First-principles data

[DFT (PBEsol)] MgGe2O5 (C2/c) (remark: doubtful): harmonic mean of the directional hole effective masses = 2.938 m₀
[EAM (force field)] Ti3Cu2(110) surface (I4/mmm), film 4.3 angstroms in thickness: surface energy γ = 1.49 J/m^2
[DFT (r2SCAN)] Ga3BN2As2 (Cm), neutral As_i, 32 atoms/cell: density of states N(E) averaged over approximately E_F ± 0.4 eV = 0.115 states/eV per atom
[PBEsol+DMFT] Ca2CoPt3Si4 (P-4m2): largest paramagnetic-state d-shell local moment at long times = 0.440 μ_B, maximum equal-time d-shell moment = 1.423 μ_B
[DFT (PBEsol)] Zr4TaNb3N8 (Amm2), neutral Vac_Nb (site 1 of 3), 32-atom cell, chemical potentials of the pure elements: formation energy = 2.24 eV
[PET-MAD-S 1.6 (machine-learned potential)] IrIn3 (Pnma): volume = 20.9 Å^3/atom
[DFT (r2SCAN)] LaYAuZn (P4mm): density of states N(E) averaged over approximately E_F ± 0.4 eV = 0.798 states/eV per atom
[DFT (PBEsol)] Ba2GeNAs(010) surface (P21/m), film 10.4 angstroms in thickness: E_vac − E_VBM = 2.98 eV
[TM] ordered Si0.5Ge0.5 (P63mc), neutral Vac_Si (site 2 of 3), germanium-rich, 36 atoms/cell (remark: doubtful: it includes the strain energy of another functional's geometry): formation energy = 3.35 eV
[DFT (LDA)] SrGaAlSe4(100) surface (P4/nbm), film 7.7 angstroms in thickness: E_vac − E_VBM = 6.31 eV
[SG4] Pt2AgGa (P4/mmm), neutral Pt_i, 32 atoms/cell: density of states N(E) averaged over approximately E_F ± 0.4 eV = 0.290 states/eV per atom
[optB88-vdW] Co3Cu2(10-11) surface (R-3m), film 6.4 angstroms in thickness: net magnetization = 0.99 μ_B/atom
[SCAN] La4Ge3 (I-43d), Si substituting for Ge, 1 in 12: density of states N(E) averaged over approximately E_F ± 0.4 eV = 0.419 states/eV per atom
[DFT (r2SCAN)] Cu8Sn (I4/mmm), neutral Vac_Cu (next to 10 Cu and 2 Sn), copper-rich, 27 atoms/cell: formation energy = 0.63 eV
[MACE-MPA-0 (machine-learned potential)] Sr2CaP4 (Fdd2) (remark: without LO-TO splitting): highest-frequency Γ mode without LO–TO splitting = 372 cm^-1
[SCAN+rVV10] L12 CoPt3(111) surface, film 8.8 angstroms in thickness: theoretical E_g = 0.00 eV